First-principles data

According to r2SCAN meta-GGA, orthorhombic Y2Zn3Al [Fmmm] has a field gradient Vzz (Al) of 2.19 ×10²¹ V/m², a field gradient's asymmetry (Al) of 0.05, a quadrupole coupling size (Al) of 7.77 MHz and a highest NQR line (Al) of 2.33 MHz.
At the r2SCAN meta-GGA level, RhSi [Pnma] shows a nearest neighbours (Rh–Si) of 2.41 Å.
According to r2SCAN meta-GGA, orthorhombic MgCoB4 [Pbam] has an elastic constant (C11) of 482 GPa, an elastic constant (C12) of 132 GPa, an elastic constant (C13) of 80.5 GPa, an elastic constant (C22) of 477 GPa, an elastic constant (C23) of 81.8 GPa and an elastic constant (C33) of 374 GPa.
At the r2SCAN meta-GGA level, Y12Ru3In2 [I4/mmm] shows an energy of formation of -0.4 eV per atom.
At the r2SCAN meta-GGA level, monoclinic La2Y2Mg [C2/m] shows a plasma frequency of 2.87 eV, a rms Fermi velocity of 3.22 ×10⁵ m/s, a resistivity times mean free path of 20.2 ×10⁻¹⁶ Ω m², a lowest plasma frequency of 2.52 eV, a highest plasma frequency of 3.23 eV and a resistivity times mean free path along best axis of 16.5 ×10⁻¹⁶ Ω m².
According to r2SCAN meta-GGA, Sr2PdGa3Al4 [P-4m2] has a quadrupole coupling size (Pd) of 47.1 MHz and a highest NQR line (Pd) of 14.1 MHz.
According to r2SCAN+rVV10, monoclinic C10H10Br2Cl4CuN2 [C2/c] has an electrons per atom (filled shells, C 2p) of 2.8, a band centre from the valence band top (filled shells, C 2p) of -5.39 eV, an electrons per atom (filled shells, Br 4p) of 4.9, a band centre from the valence band top (filled shells, Br 4p) of -2.58 eV, an electrons per atom (filled shells, Cl 3p) of 5.6 and a band centre from the valence band top (filled shells, Cl 3p) of -1.52 eV.
According to r2SCAN shifted to the HSE06 gap, monoclinic RbThBS4 [P2_1/m] has a refractive index at long wavelengths of 2.27, an electronic permittivity of 5.16, a refractive index at 589 nm of 2.38, a birefringence at long wavelengths of 0.131, a birefringence at 589 nm of 0.168 and a Abbe number of 16.